AgV2O6 [P-1, #2] was studied in r2SCAN+U, where its max. atomic moment equals 0.37 μB, its net magnetization equals 0.00 T and its magnetic energy difference ΔE = E_other − EFM (lowest-energy other order) equals -47 meV per magnetic atom.
Within r²SCAN, Zr3NbMoMnGe3 [Immm, #71] is found to have a max. atomic moment of 3.66 μB, a net magnetization of 0.00 T, a Fermi-level spin polarization magnitude of 0.00 % and a magnetic energy difference ΔE = E_other − EFM (lowest-energy other order) of -60 meV per magnetic atom.
K2Ca5S2 [P-3m1] was studied in r2SCAN+rVV10, where its max. atomic moment equals 0.11 μB, its net magnetization equals 0.02 T, its Fermi-level spin polarization magnitude equals 11 % and its magnetic energy difference ΔE = E_other − EFM (lowest-energy other order) equals 11 meV per magnetic atom.
Ti2CoAl3 [P4/mmm, #123] was studied in r²SCAN, where its max. atomic moment equals 0.71 μB, its net magnetization equals 0.00 T, its Fermi-level spin polarization magnitude equals 0.00 % and its magnetic energy difference ΔE = E_other − EFM (lowest-energy other order) equals -6 meV per magnetic atom.
VS2 [P3] was studied in r2SCAN+rVV10 (remark: the magnetic order is undecided), where its max. atomic moment equals 0.90 μB, its net magnetization equals 0.01 T, its Fermi-level spin polarization magnitude equals 35 % and its magnetic energy difference ΔE = E_other − EFM (lowest-energy other order) equals -1 meV per magnetic atom.
Within r²SCAN, MnSiTe3 [R-3] is found to have a max. atomic moment of 4.18 μB, a net magnetization of 0.32 T, a Fermi-level spin polarization magnitude of 100 % and a magnetic energy difference ΔE = E_other − EFM (lowest-energy other order) of 29 meV per magnetic atom.
Within r²SCAN, LaAc3Fe2Ga2O12 [R32, #155] is found to have a max. atomic moment of 3.83 μB, a net magnetization of 0.00 T and a magnetic energy difference ΔE = E_other − EFM (lowest-energy other order) of -187 meV per magnetic atom.
Fe6AlSb3 [P63/m] was studied in r²SCAN, where its max. atomic moment equals 2.81 μB, its net magnetization equals 1.11 T, its Fermi-level spin polarization magnitude equals 26 % and its magnetic energy difference ΔE = E_other − EFM (lowest-energy other order) equals 60 meV per magnetic atom.